DFT results

When ZrFe4Al8 in I4/mmm is calculated with DFT (r2SCAN), the bulk modulus is 128 GPa.